CaAg in Cmcm (r2SCAN structure, axes a < c < b) was studied in LAK + Boltzmann transport with a constant relaxation time (remark: the same calculation in r2SCAN missed its lab check on Hall coefficients for a constant mean free path; a component's sign depends on the scattering that is assumed), where its ordinary weak-field Hall coefficient at 295 K (negative if electron-like) (field along a) equals -0.850 ×10⁻¹⁰ m³/C, its ordinary weak-field Hall coefficient at 295 K (negative if electron-like) (field along b) equals -0.666 ×10⁻¹⁰ m³/C, its ordinary weak-field Hall coefficient at 295 K (negative if electron-like) (field along c) equals -0.905 ×10⁻¹⁰ m³/C and its ordinary weak-field Hall coefficient at 295 K (negative if electron-like) (averaged over directions) equals -0.807 ×10⁻¹⁰ m³/C.
Within LAK + Boltzmann transport with a constant mean free path, SrPd₅ in P6/mmm (r2SCAN structure) (remark: the same calculation in r2SCAN missed its lab check; the mean Hall coefficient's sign depends on the scattering that is assumed) is found to have an ordinary weak-field Hall coefficient at 295 K (negative if electron-like) (field along a) of 0.279 ×10⁻¹⁰ m³/C, an ordinary weak-field Hall coefficient at 295 K (negative if electron-like) (field along c) of 2.39 ×10⁻¹⁰ m³/C and an ordinary weak-field Hall coefficient at 295 K (negative if electron-like) (averaged over directions) of 0.984 ×10⁻¹⁰ m³/C.
Within r2SCAN+SOC + Boltzmann transport with a constant relaxation time, delta′-niobium nitride (r2SCAN structure) (remark: the same calculation in r2SCAN missed its lab check on Hall coefficients for a constant mean free path; a component's sign depends on the scattering that is assumed) is found to have an ordinary weak-field Hall coefficient at 295 K (negative if electron-like) (field along a) of 2.97 ×10⁻¹⁰ m³/C, an ordinary weak-field Hall coefficient at 295 K (negative if electron-like) (field along c) of 0.006 ×10⁻¹⁰ m³/C and an ordinary weak-field Hall coefficient at 295 K (negative if electron-like) (averaged over directions) of 1.98 ×10⁻¹⁰ m³/C.
Within HSE06 + Boltzmann transport with a constant relaxation time, hcp cadmium (r2SCAN structure) (remark: the same calculation in r2SCAN missed its lab check on Hall coefficients for a constant mean free path; the mean Hall coefficient's sign depends on the scattering that is assumed) is found to have an ordinary weak-field Hall coefficient at 295 K (negative if electron-like) (field along a) of -0.929 ×10⁻¹⁰ m³/C, an ordinary weak-field Hall coefficient at 295 K (negative if electron-like) (field along c) of 1.53 ×10⁻¹⁰ m³/C and an ordinary weak-field Hall coefficient at 295 K (negative if electron-like) (averaged over directions) of -0.109 ×10⁻¹⁰ m³/C.
Within r2SCAN+SOC + Boltzmann transport with a constant mean free path, D023 zirconium trialuminide in I4/mmm (r2SCAN structure) (remark: the same calculation in r2SCAN missed its lab check; a component's sign depends on the scattering that is assumed) is found to have an ordinary weak-field Hall coefficient at 295 K (negative if electron-like) (field along a) of -2.10 ×10⁻¹⁰ m³/C, an ordinary weak-field Hall coefficient at 295 K (negative if electron-like) (field along c) of 1.20 ×10⁻¹⁰ m³/C and an ordinary weak-field Hall coefficient at 295 K (negative if electron-like) (averaged over directions) of -0.997 ×10⁻¹⁰ m³/C.
full-Heusler YPd₂Sn (r2SCAN structure) was studied in r2SCAN + Boltzmann transport with a constant mean free path (remark: this method missed its lab check; the lattice has imaginary phonons at 295 K in one or more functionals), where its ordinary weak-field Hall coefficient at 295 K (negative if electron-like) equals 3.56 ×10⁻¹⁰ m³/C.
MgAg2Zn in Fm-3m (r2SCAN structure) was studied in r2SCAN + Boltzmann transport with a constant mean free path (remark: this method missed its lab check), where its ordinary weak-field Hall coefficient at 295 K (negative if electron-like) equals 0.557 ×10⁻¹⁰ m³/C.
CsCl-type IrGa (r2SCAN structure) was studied in r2SCAN+SOC + Boltzmann transport with a constant relaxation time (remark: the same calculation in r2SCAN missed its lab check on Hall coefficients for a constant mean free path; the mean Hall coefficient's sign depends on the scattering that is assumed), where its ordinary weak-field Hall coefficient at 295 K (negative if electron-like) equals 1.32 ×10⁻¹⁰ m³/C.
Within r2SCAN + Boltzmann transport with a constant mean free path, antiperovskite Y₃InC (r2SCAN structure) (remark: this method missed its lab check; its Fermi surface is small, so slight doping could change this greatly) is found to have an ordinary weak-field Hall coefficient at 295 K (negative if electron-like) of -194 ×10⁻¹⁰ m³/C.
Within r2SCAN + Boltzmann transport with a constant relaxation time, β-AuCd (r2SCAN structure) (remark: this method missed its lab check on Hall coefficients for a constant mean free path; the lattice has imaginary phonons at 295 K in one or more functionals; the mean Hall coefficient's sign depends on the scattering that is assumed) is found to have an ordinary weak-field Hall coefficient at 295 K (negative if electron-like) of -0.064 ×10⁻¹⁰ m³/C.
Within PBEsol + Boltzmann transport with a constant relaxation time, hcp calcium (r2SCAN structure) (remark: the same calculation in r2SCAN missed its lab check on Hall coefficients for a constant mean free path; the mean Hall coefficient's sign depends on the scattering that is assumed) is found to have an ordinary weak-field Hall coefficient at 295 K (negative if electron-like) (field along a) of 0.541 ×10⁻¹⁰ m³/C, an ordinary weak-field Hall coefficient at 295 K (negative if electron-like) (field along c) of 6.83 ×10⁻¹⁰ m³/C and an ordinary weak-field Hall coefficient at 295 K (negative if electron-like) (averaged over directions) of 2.64 ×10⁻¹⁰ m³/C.
Within r2SCAN + Boltzmann transport with a constant mean free path, YAuGe in P63mc (r2SCAN structure) (remark: this method missed its lab check; the mean Hall coefficient's sign depends on the scattering that is assumed; the bands' parts of the mean Hall coefficient nearly cancel, so unequal scattering could change even its sign; so anisotropic that a polycrystal's value can lie far from the mean) is found to have an ordinary weak-field Hall coefficient at 295 K (negative if electron-like) (field along a) of -52.0 ×10⁻¹⁰ m³/C, an ordinary weak-field Hall coefficient at 295 K (negative if electron-like) (field along c) of -6.07 ×10⁻¹⁰ m³/C and an ordinary weak-field Hall coefficient at 295 K (negative if electron-like) (averaged over directions) of -36.7 ×10⁻¹⁰ m³/C.